First-principles data

r2SCAN predicts that a substitutional chlorine dopant in Cu (Fm-3m, no. 225) (supercell, N_sites = 108) (remark: not checked against measurements) has an energetic preference for this site over interstitial Cl (any removed host atom referenced to the bulk) of 2.42 eV.